crystal & symmetry & case & functional & remark & density of states within about 0.2 eV of the Fermi level [states/eV per atom] \\
\hline
RuNiAl$_{2}$ & - & (110) surface slab, ~10 Å thick, outermost Al replaced by Ti & PBE & - & 0.656 \\
Pd & Fm-3m & (110) surface, 13.9 Å film & PBE & - & 2.358 \\
Ru3Ga & P63/mmc & (0001) surface, 10.8 Å film & LDA & - & 1.313 \\
PtSeTe & Cm & (010) surface, 3.9 Å film & PBEsol & - & 0.364 \\
V2Mn & P-3m1 & (0001) surface, 5.2 Å film & PBE & doubtful & 1.308 \\
LaIn3 & Pm-3m & (111) surface, 10.9 Å film & PBEsol & - & 0.541 \\
TiTaCo$_{2}$Si$_{2}$(100) & Pmn2$_{1}$ & film thickness 7.3 Å & PBE & - & 1.075 \\
Au3CuIn2 & - & (110) film, about 8 Å thick, with Sn for the outermost In & PBEsol & - & 0.423 \\